Simulation summary

Task: estimate the ωB97X-D3(BJ) result for the gas-phase protolysis WH2Cp2 + N2H4 → WH2(NH2NH)Cp + CpH.
Answer: first reactant's reacting W–C bond length 2.22 Å, Mayer bond order of the reacting W-C bond in the first reactant 2.46, net charge on the W atom in reactant 1 by Hirshfeld partitioning 0.17 e, R_H–N (reacting bond in reactant 2) 1.02 Å and Mayer bond order of the reacting H-N bond in the second reactant 0.99

Task: estimate the ωB97X-D3(BJ) result for gaseous W(CO)2(N2) (name: dicarbonyl(dinitrogen)tungsten).
Answer: W–C distance (center to ligand) 1.902 Å, W–N distance (center to ligand) 1.978 Å, angle C-W-C 86 degrees and θ_C-W-N 91 degrees